DFT results

AlInCu3O6 (space group R3m, no. 160) by PBEsol → cell volume per atom 11 Å³ per atom
CoMn (space group P4/mmm, no. 123) by PBEsol → cell volume per atom 10 Å³ per atom
Al3In3PSb5 (space group P3m1, no. 156) by rev-vdW-DF2 → calculated VBM–CBM gap 0.0 eV
MoSeTe (space group P3m1, no. 156) by LDA (remark: doubtful: the gap is so narrow that the bands may be crossed or inverted) → calculated direct gap E_g,dir 0.641 eV
ordered MgSn0.5Si0.5N2 (space group C2, no. 5), +3.6% isotropic strain within the (001) plane by r2SCAN → harmonic mean of the directional hole effective masses 4.847 m_0, strain energy 26.62 meV atom⁻¹, direction-averaged in-plane stress σ_ip (positive for tension) 9.569 GPa
ZrHf2C2N (space group P3m1, no. 156) by PET-OMat-S (machine-learned potential) → bulk modulus K 236 GPa
SnLi2N2 (space group P-3m1, no. 164), under uniaxial strain of +1.5% in the [0001] direction, other dimensions fixed by PBEsol → wavenumber of the lowest-lying optical phonon at the Brillouin zone centre (negative if imaginary) 250.3 1/cm, one-third of the trace of the high-frequency dielectric tensor 6.312, direction-averaged n(0) 2.512, birefringence (n_e − n_o) -0.291
GaMn4P8 (space group I4_1/a, no. 88) by PBE → maximum local spin moment 0.170 μ_B
tausonite (strontium titanate) by PBE+U → calculated VBM–CBM gap 2.2 eV; vs measured: band gap = 3.2 eV (cubic perovskite)
GaSbSe2Te, isolated sheet, +3% in-plane biaxial strain by rSCAN (remark: doubtful) → electron affinity 5.4 eV
ordered Zn2Ge0.5Si0.5O4 (space group I-4, no. 82) by rigid-ion Morse (force field) → wavenumber of the lowest-lying optical phonon at the Brillouin zone centre (negative if imaginary) 108.6 1/cm
VP2O7 (space group P2_1, no. 4), (100) in-plane biaxial strain of +2.4%, no out-of-plane cell relaxation by PBE → net spin moment 0.1 μB/atom